Ge2SeTe (R3m), neutral Ge-on-Se antisite, 28-atom cell, from the pure elements by HSE06 (remark: doubtful: it includes the strain energy of another functional's geometry) => formation energy E_f 1.85 eV
Ru5Pt3 (Cmm2), Pt(Ru)^{0} defect (next to 5 Pt and 7 Ru), ruthenium-rich, 32 atoms/cell by r2SCAN+D3(BJ)-ATM => formation energy E_f -0.25 eV
Ti4AuSiN2 (P-6m2), neutral Au interstitial, 32-atom cell, from the pure elements by PBEsol => formation energy E_f 2.07 eV
CdSnO2 (Pmm2), V(Cd)^{0} defect (site 1 of 2), supercell size: 24 atoms, reference: pure elements by r2SCAN+D3(BJ) (remark: doubtful: a label or description may not fit the structure that was computed) => formation energy E_f 2.65 eV
LiMoS2 (P-1), S(Li)^{0} defect (site 2 of 2), supercell size: 32 atoms, reference: pure elements by AM05 (remark: doubtful: it includes the strain energy of another functional's geometry) => formation energy E_f 3.17 eV
Ti5Ni4P4 (P-1), V(Ti)^{0} defect (4-fold site), supercell size: 26 atoms, reference: pure elements by PET-OMat-S (machine-learned potential) => formation energy E_f 2.72 eV
CaAu3Al7 (R-3c), V(Ca)^{0} defect, supercell size: 44 atoms, reference: pure elements by r2SCAN => formation energy E_f 3.10 eV
Ti3V2CN4 (I4mm), v(V)^{0} defect (next to 6 N), supercell size: 50 atoms, reference: pure elements by r2SCAN+D3(BJ)-ATM => formation energy E_f 1.45 eV
MgAgCl3 (P21/m), V(Ag)^{0} defect, supercell size: 40 atoms, reference: pure elements by PET-OMat-S (machine-learned potential) => formation energy E_f 0.37 eV
ordered Mg0.125Cd0.5Hg0.375S (P3m1), V(Cd)^{0} defect (site 4 of 4), supercell size: 48 atoms, reference: pure elements by r2SCAN => formation energy E_f 4.55 eV
Cu2HgSnSe3Te (Cm), V(Sn)^{0} defect, supercell size: 32 atoms, reference: pure elements by PBEsol => formation energy E_f 2.27 eV
RuCuAl6 (P2/m), Cu(Ru)^{0} defect, supercell size: 32 atoms, reference: pure elements by r2SCAN => formation energy E_f 0.89 eV
Li2CoGeS4 (Pc), S(i)^{0} defect, supercell size: 32 atoms, reference: pure elements by WC (remark: doubtful: it includes the strain energy of another functional's geometry) => formation energy E_f 0.99 eV
Ag2HgBr4 (I-42m), V(Ag)^{0} defect, supercell size: 35 atoms, reference: pure elements by r2SCAN => formation energy E_f 1.22 eV
Sr3SbBr3 (Pm-3m), Sb(Br)^{0} defect, supercell size: 28 atoms, reference: pure elements by MACE-MPA-0+D3(BJ) (machine-learned potential) => formation energy E_f 3.83 eV
KGeCl3 (P-1), Ge(i)^{0} defect, supercell size: 30 atoms, reference: pure elements by PBEsol => formation energy E_f 1.86 eV
Y2PtPd5 (Pbam), Pt(Y)^{0} defect, supercell size: 32 atoms, reference: pure elements by PBEsol => formation energy E_f 3.72 eV
YZr5Zn6 (Immm), neutral Zn vacancy (next to 1 Y, 6 Zn and 7 Zr), 24-atom cell, from the pure elements by r2SCAN+SOC (remark: doubtful: it includes the strain energy of another functional's geometry) => formation energy E_f 1.90 eV
Sr2As (I4/mmm), As(i)^{0} defect, arsenic-rich, 30 atoms/cell by r2SCAN+D3(BJ) (remark: doubtful: it includes the strain energy of another functional's geometry) => formation energy E_f -1.24 eV
Ta4Nb4CN3 (P3m1), neutral N vacancy (site 1 of 3), 48-atom cell, from the pure elements by r2SCAN => formation energy E_f 3.00 eV
Ca2Pt2Pd2P3 (I-4m2), Ca(Pt)^{0} defect, supercell size: 36 atoms, reference: pure elements by HSE06 (remark: doubtful: it includes the strain energy of another functional's geometry) => formation energy E_f 1.37 eV
La2Pd3Zn4Al (P-4m2), V(Pd)^{0} defect (5-fold site), supercell size: 30 atoms, reference: pure elements by vdW-DF3-opt2 (remark: doubtful: it includes the strain energy of another functional's geometry) => formation energy E_f 1.62 eV
Y6GeP2Se3 (P-1), P(Se)^{0} defect (site 2 of 2), supercell size: 36 atoms, reference: pure elements by PET-OMat-S (machine-learned potential) => formation energy E_f 0.51 eV
TiTa5Pt2 (P-4m2), neutral H interstitial, 32-atom cell, from the pure elements by HSE06 (remark: doubtful: it includes the strain energy of another functional's geometry) => formation energy E_f 0.24 eV
NbPt6Sn (P4/mmm), Pt(Sn)^{0} defect, supercell size: 32 atoms, reference: pure elements by PBEsol => formation energy E_f 0.59 eV
Cr3Se8 (R-3), Se(Cr)^{0} defect, selenium-rich, 33 atoms/cell by PBEsol => formation energy E_f 0.72 eV
Mg3Ir2PtIn3 (P-62m), Pt(Ir)^{0} defect, supercell size: 27 atoms, reference: pure elements by HSE06 (remark: doubtful: it includes the strain energy of another functional's geometry) => formation energy E_f -0.89 eV
TiCrAlC (P-6m2), Al(Cr)^{0} defect, supercell size: 32 atoms, reference: pure elements by HSE06 (remark: doubtful: it includes the strain energy of another functional's geometry) => formation energy E_f -4.62 eV
Y2Cr2CSi2 (C2/m), Cr(Y)^{0} defect, supercell size: 28 atoms, reference: pure elements by PET-OMat-S (machine-learned potential) => formation energy E_f 3.36 eV
Mg2AgGa8 (P4/mmm), Ag(Ga)^{0} defect (site 2 of 3), supercell size: 33 atoms, reference: pure elements by SevenNet-l3i5 (machine-learned potential) => formation energy E_f -0.17 eV
post-perovskite NaZnF3 (Cmcm), neutral F vacancy (site 2 of 2), 30-atom cell, from the pure elements by SevenNet-l3i5 (machine-learned potential) => formation energy E_f 4.54 eV
In6N2P3Sb (Pm), In(P)^{0} defect (site 1 of 3), supercell size: 24 atoms, reference: pure elements by PBEsol => formation energy E_f 2.27 eV